First-principles data

Compound	Space group	Method	Workfunction [eV]
Ca<sub>2</sub>GePd<sub>3</sub> (10-11)	R-3m	r2SCAN	2.80